With SCAN, we obtain for Rh3P2 (No. 115) a density of states within about 0.4 eV of the Fermi level of 0.519 states/eV per atom.
With r2SCAN meta-GGA, we obtain for ZnCu3O4 (No. 25) a theoretical band gap of 0.00 eV.
With DFT-LDA, we obtain for PtCo4Pd (No. 10) a density of states within about 0.2 eV of the Fermi level of 0.910 states/eV per atom, a spin polarisation near the Fermi level of -58.56 % and a largest spin moment on one atom of 1.751 μB.
With PET-OMAD-S (machine-learned potential), we obtain for HfZr3Au2 (P4mm) a shear modulus (Hill average) of 32.16 GPa, a Young's modulus (Hill average) of 88.65 GPa, an elastic constant C11 of 162.5 GPa, an elastic constant C12 of 81.78 GPa, an elastic constant C13 of 118.2 GPa and an elastic constant C33 of 131.6 GPa.
With MS0, we obtain for Ba3Hf3Sb2P4 (No. 2) (remark: doubtful: it includes the strain energy of another functional's geometry) an energy of formation of -1.01 eV per atom.
With Stillinger-Weber (force field), we obtain for CdZn2S3 (Cc) a volume of 21.4 Å³ per atom.
Calculations on HfNb2Mo (P4/mmm) (+1.5% shear strain between [001] and [100]) with rMS-RPBEl yield a density of states within about 0.2 eV of the Fermi level of 1.203 states/eV per atom, a mean Fermi velocity of 4.236 10⁵ m/s, an energy relative to the unstrained cell of 0.435 meV/atom and a shear stress of 0.527 GPa.
Calculations on Y2PdAg (No. 123) with DFT (PBEsol) yield a density of states within about 0.2 eV of the Fermi level of 0.779 states/eV per atom.
With DFT (PBEsol), we obtain for Ir3Cu (No. 123) a resistivity times mean free path, ρλ (mean over directions) of 6.495 10⁻¹⁶ Ω m², a resistivity times mean free path, ρλ (in the basal plane) of 5.929 10⁻¹⁶ Ω m², a resistivity times mean free path, ρλ (along c) of 8.029 10⁻¹⁶ Ω m², a Poisson's ratio (Hill average) of 0.270, a longitudinal speed of sound in a polycrystal of 5.196 km/s and a transverse speed of sound in a polycrystal of 2.918 km/s.
Calculations on omega-Nb (P6/mmm) (-1.5% uniaxial strain along [1-100]) with rMS-RPBEl yield a density of states within about 0.2 eV of the Fermi level of 0.960 states/eV per atom, a mean Fermi velocity of 4.434 10⁵ m/s, an energy relative to the unstrained cell of 2.497 meV/atom and a uniaxial stress, positive in tension of -2.596 GPa.
With SevenNet-l3i5+D3(BJ) (machine-learned potential), we obtain for Sr2Ca4TeSe5 (No. 5) (+2.25% shear strain between [100] and [010]) (remark: without LO-TO splitting) a top optical phonon of 226 cm⁻¹.
Calculations on Tl3NbO4 (No. 44) with r2SCAN meta-GGA yield a longest distance from Tl to its first shell of neighbours of 2.786 Å.